Simulation summary

At the AM05 level, MgHg3S2Se2 (R3m) (on the lattice of MgCd3S2Se2) shows a computed bandgap of 0.0 eV.
At the r²SCAN+SOC level, CeReIn5 (P4/mmm, tetragonal) shows an electronic density of states near the Fermi level (within about 0.2 eV) of 0.575 states/eV per atom, a maximum spin magnetic moment on a single atom of 0.890 μB and a magnitude of the largest atomic orbital magnetic moment of 0.190 μB.
According to PBEsol, Fe2InN (P63/mmc, hexagonal) has an atomic volume of 12 Å³/atom.
According to HISS, MgMn2C (R3m, rhombohedral) has a computed bandgap of 0.0 eV.
According to PBEsol, H8Mn3P2O12 (P21/c, monoclinic) (remark: not the ground state) has a ΔHf of -1.5 eV atom⁻¹.
According to r2SCAN, CuAlSe2 (P63/mmc, hexagonal) has an absorption edge at α = 10 μm⁻¹ of 2.685 eV, a reflectivity at 589 nm of 25.98 %, a RI at 589 nm of 3.078, an absorption index k at 589 nm of 0.063, a RI at 193 nm of 2.463 and an absorption index k at 193 nm of 2.012. In experiments on CuAlSe2 (chalcopyrite, I-42d), the refractive index is 2.6.
At the r2SCAN level, Hf3FeIr2 (P4/mmm, tetragonal) shows an electron spin polarization in an energy window around EF of 28.75 % and a maximum spin magnetic moment on a single atom of 1.686 μB.
At the HSE03 level, Pt6NiBi (P4/mmm, tetragonal) (remark: doubtful: the run may have ended in a false, metastable or unconverged electronic or spin state) shows a net spin moment of 0.3 Bohr magnetons per atom.
At the r2SCAN level, Ag2HgSiSe2Te2 (Pm, monoclinic) shows a ρ_calc of 6.240 g/cm3, a ⟨dNN⟩ of 2.499 Å, an a-axis length of 7.436 Å, a unit cell dimension b of 8.630 Å, a unit-cell parameter c of 7.551 Å and a lattice parameter β (conventional cell) of 109.6 °.
At the r²SCAN+D3(BJ) level, Al2SSe2 (P-3m1, trigonal) shows a ρ_calc of 3.948 g/cm3, a ⟨dNN⟩ of 2.462 Å, an a-axis length of 3.594 Å and an average Al-site bond length (6 nearest neighbors) of 2.535 Å.
According to PBEsol, Hf2Nb2WC5 (R-3m, rhombohedral) has an atomic volume of 11 Å³/atom.
At the BLYP+SOC level, Ta5Si3 (I4/mcm, tetragonal) (in the Pu5Si3 lattice) shows a computed bandgap of 0.0 eV. In the lab, unstrained Ta5Si3 (hexagonal, P63/mcm) shows a band gap of 0 eV (metallic, no gap).